Calculated properties

[PBEsol] Ni2SbSn2 (space group P2_1/m): lowest optical phonon at the zone centre (negative if imaginary) = 61.24 cm⁻¹
[SevenNet-l3i5 (machine-learned potential)] InCrO2 (space group R-3m): lowest optical phonon at the zone centre (negative if imaginary) = 51.91 cm⁻¹